formula  space group  case  theory  result
BaAl₂O₄  P6₃22, #182  scandium substitutional on aluminum, 1 in 12  HSE06  lattice constant a 5.250 Å; lattice constant c 8.942 Å; mean distance from the doped site to its 4 nearest neighbours 1.939 Å; change in volume per atom 2.279 %
ScRuGa₃  Pm3̄m, #221  tin substitutional on gallium (14-fold site), 1 in 18  r2SCAN  lattice constant a 6.238 Å; mean distance from the doped site to its 14 nearest neighbours 3.111 Å; change in volume per atom 1.053 %
IrIn₃  Cmcm, #63  neutral indium vacancy (12-fold site), 24-atom cell  TM  density of states within about 0.4 eV of the Fermi level 0.425 states/eV per atom
LaZnAsN  P6₃mc, #186  -  r2SCAN  formation energy -0.87 eV/atom